We ran DD-PBE0 on hydrogen-occupied oxygen vacancy (one H) in a-Al-Sn-Zn-O, metal atomic ratio Al:Sn:Zn = 1:2:4 (mean over sites) (remark: a learned potential made the glass; not checked against measurements; some of its traps are shallow in r2SCAN, and may ionise in a larger cell; at some sites another trap is over 1 eV lower) and found that its charge-state transition level (+/-) under the CBM is 0.01 eV and its depth of the ε(+1/-1) transition level below the CBM, after any downhill hop at each charge is -0.02 eV.
We ran HISS on molecular O₂ at an interstitial site in a-In-Zn-O (In:Zn atomic ratio 1:2) (mean over sites beside voids) (remark: a learned potential made the glass; not checked against measurements, and a related check on crystals missed) and found that its charge-state transition level (0/2-) under the CBM is 1.15 eV and its charge-state transition level (0/-) under the CBM is 1.48 eV.
When O-site vacancy in amorphous quaternary In–W–Zn–O, In:W:Zn = 3:1:2 (mean over sites) is calculated with HISS (remark: a learned potential made the glass; not checked against measurements; single trapped electrons weren't searched, and may be lower in hybrids; some of its traps are shallow in r2SCAN, and may ionise in a larger cell; at some sites another trap is over 1 eV lower), the charge-state transition level (2+/0) under the CBM is 0.55 eV and the depth of the ε(+2/0) transition level below the CBM, after any downhill hop at each charge is 0.46 eV.
When interstitial H in amorphous In-Ga-Sn-Zn oxide (In:Ga:Sn:Zn = 2:1:1:2) (mean over sites) is calculated with DD-PBE0 (remark: a learned potential made the glass; not checked against measurements), the E_CBM − ε(+1/-1) (hydride only for q = -1) is -0.75 eV.
When O interstitial in an amorphous In-Ga mixed oxide (In:Ga = 2:1 by moles of metal) (at a site where it rests at charge 0 as a peroxide ion, with O bonded to Ga at 2.14 Å, In at 2.24 Å, In at 2.44 Å, and O bonded to Ga at 2.05 Å, In at 2.23 Å, In at 2.40 Å, In at 2.63 Å) is calculated with DD-PBE0 (remark: a learned potential made the glass; not checked against measurements, and a related check on crystals missed; a single hole may be bound too weakly; one site in one model; a lower form of another sort isn't counted), the charge-state transition level (0/-) under the CBM is 1.43 eV.
We ran HSE06 (relaxed in HSE06) on O interstitial in an amorphous In-Zn mixed oxide (In:Zn = 2:1 by moles of metal) (at a site where it rests at charge 0 as a peroxide ion, with O bonded to Zn at 2.02 Å, In at 2.31 Å, and O bonded to In at 2.12 Å, Zn at 2.15 Å, Zn at 2.16 Å) (remark: a learned potential made the glass; not checked against measurements, and a related check on crystals missed; one site in one model; includes a lasting rearrangement of the glass; a lower form of another sort isn't counted) and found that its charge-state transition level (-/2-) under the CBM is 1.01 eV and its charge-state transition level (-/2-) referenced to the VBM is 0.89 eV.
We ran HSE on O interstitial in an amorphous Ga-Zn mixed oxide (Ga:Zn = 5:1 by moles of metal) (at a site where it rests at charge 0 as a peroxide ion, with O bonded to Ga at 1.98 Å, Zn at 2.02 Å, and O bonded to Ga at 1.89 Å, Zn at 2.06 Å) (remark: a learned potential made the glass; not checked against measurements, and a related check on crystals missed; a single hole may be bound too weakly; one site in one model) and found that its charge-state transition level (-/2-) under the CBM is 2.00 eV and its charge-state transition level (-/2-) referenced to the VBM is 1.39 eV.
When F on O's site in amorphous In-Zn oxide (In:Zn = 1:1) (at an O site originally bonded to Zn at 1.86 Å, Zn at 1.88 Å, In at 2.07 Å) is calculated with HISS (remark: a learned potential made the glass; not checked against measurements; one site in one model; one of its charges may have a lower form), the charge-state transition level (+/-) under the CBM is -0.28 eV.
We ran HSE06 (relaxed in HSE06) on H interstitial in an amorphous In-W mixed oxide (In:W = 5:1 by moles of metal) (165-atom sample no. 3) (remark: a learned potential made the glass; not checked against measurements; the RPA puts such levels lower in energy) and found that its level depth EC − ε(+1/-1) with each charge at its own most stable site (charge -1 limited to the hydride form) is -0.53 eV and its energy of the conduction band minimum relative to the (+1/-1) transition level, between each charge state's most favourable site is -0.04 eV.
We ran HSE on Hᵢ in WO₃ [P2₁/c] (remark: a lower state may be missing; a less sure level; the host's gap is unsure) and found that its charge-state transition level (+/0) under the CBM is 0.21 eV.
When W_Nb in ferroelectric NbLiO₃ [R3c] is calculated with HSE (remark: spin-orbit coupling matters here, and is left out; a less sure level; less sure for a partly filled d or f shell; a charge may not be stable; the host's gap is unsure), the charge-state transition level (+/0) under the CBM is 0.79 eV and the charge-state transition level (0/-) under the CBM is 0.62 eV.
We ran HSE on O-site vacancy in amorphous quaternary In–Al–Zn–O, In:Al:Zn = 3:1:2 (mean over 3 sites with 1 In + 1 Al + 2 Zn around the O site) (remark: a learned potential made the glass; not checked against measurements; the RPA puts such levels lower in energy; some of its traps are shallow in r2SCAN, and may ionise in a larger cell) and found that its charge-state transition level (2+/0) under the CBM is -0.51 eV, its depth of the ε(+2/0) transition level below the CBM, after any downhill hop at each charge is -0.56 eV and its thermodynamic +2/0 transition level measured down from the CBM, both charges on a single site is -0.29 eV.
When H interstitial in an amorphous Ga-Zn mixed oxide (Ga:Zn = 1:5 by moles of metal) (150-atom sample no. 2) is calculated with HSE06 (relaxed in HSE06) (remark: a learned potential made the glass; not checked against measurements; the RPA puts such levels lower in energy), the level depth EC − ε(+1/-1) with each charge at its own most stable site (charge -1 limited to the hydride form) is -0.51 eV and the energy of the conduction band minimum relative to the (+1/-1) transition level, between each charge state's most favourable site is -0.51 eV.
When a-In-Ga-Zn-O (In:Ga:Zn = 1:2:1) containing an O_i defect (at a site where it rests at charge 0 as a peroxide ion, with O bonded to Ga at 1.93 Å, Zn at 1.99 Å, and O bonded to Ga at 1.84 Å) is calculated with HSE (remark: a learned potential made the glass; not checked against measurements, and a related check on crystals missed; a single hole may be bound too weakly; one site in one model), the charge-state transition level (0/-) under the CBM is 0.81 eV, the charge-state transition level (-/2-) under the CBM is 1.52 eV, the charge-state transition level (0/-) referenced to the VBM is 2.06 eV and the charge-state transition level (-/2-) referenced to the VBM is 1.34 eV.
When V_O in a-In-Sn-O (In:Sn = 9:1) (mean over sites) is calculated with HSE06 (relaxed in HSE06) (remark: a learned potential made the glass; not checked against measurements; the RPA puts such levels lower in energy; some of its traps are shallow in r2SCAN, and may ionise in a larger cell; leaves out sites that trap nothing; at some sites another trap is over 1 eV lower), the charge-state transition level (2+/0) under the CBM is -0.93 eV and the depth of the ε(+2/0) transition level below the CBM, after any downhill hop at each charge is -1.07 eV.
We ran HSE on interstitial O in amorphous InGaZnO4 (cooled at 270 K/ps) (at a site where it rests at charge 0 as a peroxide ion, with O bonded to Zn at 2.00 Å, In at 2.09 Å, and O bonded to In at 2.12 Å, Zn at 2.27 Å, Zn at 2.32 Å) (remark: a learned potential made the glass; not checked against measurements, and a related check on crystals missed; a single hole may be bound too weakly; one site in one model; includes a lasting rearrangement of the glass) and found that its charge-state transition level (-/2-) under the CBM is 1.22 eV and its charge-state transition level (-/2-) referenced to the VBM is 1.04 eV.
When a-In-Sn-Zn-O (In:Sn:Zn = 1:1:1) containing an H_i defect (mean over sites) is calculated with HISS (remark: a learned potential made the glass; not checked against measurements), the E_CBM − ε(+1/-1) (hydride only for q = -1) is -0.83 eV.
We ran HSE on substitutional Nb on the N site (Nb_N) in freestanding monolayer h-BN (remark: the same atoms are lower as another defect; the conduction band edge is a weakly bound state; such values missed their lab check) and found that its charge-state transition level (+/0) under the CBM is 3.91 eV and its charge-state transition level (0/-) under the CBM is 1.35 eV.
We ran HSE on Ga_Li in ferroelectric TaLiO₃ [R3c] (remark: the host's gap is unsure) and found that its charge-state transition level (2+/0) under the CBM is 0.36 eV.
We ran HSE06 (relaxed in HSE06) on O interstitial in an amorphous Ga-Zn mixed oxide (Ga:Zn = 1:2 by moles of metal) (mean over sites) (remark: a learned potential made the glass; not checked against measurements, and a related check on crystals missed) and found that its charge-state transition level (0/-) under the CBM is 1.02 eV, its charge-state transition level (-/2-) under the CBM is 1.69 eV, its charge-state transition level (0/2-) referenced to the VBM is 1.44 eV, its charge-state transition level (0/-) referenced to the VBM is 1.77 eV and its charge-state transition level (-/2-) referenced to the VBM is 1.10 eV.
We ran DD-RSH-CAM on Ru_Ti in tetragonal TiPbO₃ [P4mm] (remark: less sure for a partly filled d or f shell; a charge may not be stable) and found that its charge-state transition level (2-/4-) under the CBM is 0.11 eV.
When F on O's site in amorphous In-Ga-Zn oxide (In:Ga:Zn = 1:3:2) (at an O site originally bonded to Ga at 1.84 Å, Ga at 1.85 Å, Zn at 1.99 Å) is calculated with r²SCAN (remark: a learned potential made the glass; not checked against measurements; one site in one model; one of its charges may have a lower form; the ion has left its site, so it's more like an interstitial near a neutral vacancy; it settled at another place or with other bonds), the charge-state transition level (+/-) under the CBM is -0.70 eV.
We ran HSE on interstitial O in amorphous In-Ga-Zn oxide (In:Ga:Zn = 4:1:1) (at a site where it rests at charge 0 as a peroxide ion, with O bonded to Zn at 2.01 Å, In at 2.21 Å, In at 2.65 Å, and O bonded to In at 2.20 Å, In at 2.26 Å) (remark: a learned potential made the glass; not checked against measurements, and a related check on crystals missed; the RPA puts such levels lower in energy; one site in one model; includes a lasting rearrangement of the glass) and found that its charge-state transition level (0/2-) under the CBM is 0.41 eV.
When a-In-Sn-Zn-O (In:Sn:Zn = 4:1:1) containing an H_i defect (150-atom sample no. 1) is calculated with r²SCAN (remark: a learned potential made the glass; not checked against measurements; the RPA puts such levels lower in energy), the level depth EC − ε(+1/-1) with each charge at its own most stable site (charge -1 limited to the hydride form) is -1.33 eV.
We ran HISS on N on O's site in amorphous In-Ga-Zn oxide (In:Ga:Zn = 1:4:1) (at an O site originally bonded to Ga at 1.85 Å, Ga at 1.91 Å, Ga at 2.01 Å) (remark: a learned potential made the glass; not checked against measurements, and a related check on crystals missed; a single hole may be bound too weakly; one site in one model; includes a lasting rearrangement of the glass) and found that its charge-state transition level (0/-) under the CBM is 1.58 eV and its charge-state transition level (0/-) referenced to the VBM is 2.05 eV.
When oxygen interstitial in a-In₂O₃ (at a site where it rests at charge 0 as a peroxide ion, with O bonded to In at 2.17 Å, In at 2.46 Å, In at 2.46 Å, and O bonded to In at 2.12 Å, In at 2.22 Å) is calculated with r²SCAN (remark: a learned potential made the glass; not checked against measurements, and a related check on crystals missed; a single hole may be bound too weakly; one site in one model; may include the glass's own relaxation), the charge-state transition level (-/2-) under the CBM is 0.67 eV and the charge-state transition level (-/2-) referenced to the VBM is 0.41 eV.
We ran HISS on a-In-Hf-Zn-O (In:Hf:Zn = 3:1:2) containing an H_i defect (145-atom sample no. 1) (remark: a learned potential made the glass; not checked against measurements) and found that its level depth EC − ε(+1/-1) with each charge at its own most stable site (charge -1 limited to the hydride form) is -0.02 eV and its energy of the conduction band minimum relative to the (+1/-1) transition level, between each charge state's most favourable site is 0.34 eV.
When O-site vacancy in amorphous quaternary In–Ga–Zn–O, In:Ga:Zn = 5:1:3 (168-atom sample no. 2) is calculated with HSE (remark: a learned potential made the glass; not checked against measurements; the RPA puts such levels lower in energy), the energy of the conduction band minimum relative to the (+2/0) transition level, between each charge state's most favourable site is -0.56 eV.
We ran HSE on F_O in B-Nb₂O₅ (on the 8f site with 2 Nb neighbours at a mean 1.94 Å) (remark: the host's gap is unsure; this method missed its lab check) and found that its charge-state transition level (+/0) under the CBM is 0.30 eV.
We ran HSE on a V_O filled by one H in amorphous In-Sb-O, In:Sb = 5:1 (mean over sites) (remark: a learned potential made the glass; not checked against measurements; the RPA puts such levels lower in energy; some of its traps are shallow in r2SCAN, and may ionise in a larger cell) and found that its charge-state transition level (+/-) under the CBM is -0.81 eV and its depth of the ε(+1/-1) transition level below the CBM, after any downhill hop at each charge is -1.15 eV.
We ran HISS on interstitial O in amorphous In-Ga-Zn oxide (In:Ga:Zn = 4:2:3) (at a site where it rests at charge 0 as a peroxide ion, with O bonded to In at 2.14 Å, In at 2.25 Å, In at 2.34 Å, and O bonded to In at 2.15 Å) (remark: a learned potential made the glass; not checked against measurements, and a related check on crystals missed; one site in one model; includes a lasting rearrangement of the glass) and found that its charge-state transition level (0/2-) under the CBM is 1.08 eV and its charge-state transition level (0/2-) referenced to the VBM is 2.07 eV.
We ran HSE on V_O in a-In-Sn-O (In:Sn = 5:1) (mean over 5 sites with 4 In around the O site) (remark: a learned potential made the glass; not checked against measurements; the RPA puts such levels lower in energy; some of its traps are shallow in r2SCAN, and may ionise in a larger cell; leaves out sites that trap nothing; at some sites another trap is over 1 eV lower) and found that its charge-state transition level (2+/0) under the CBM is -0.74 eV, its depth of the ε(+2/0) transition level below the CBM, after any downhill hop at each charge is -1.20 eV and its thermodynamic +2/0 transition level measured down from the CBM, both charges on a single site is -0.74 eV.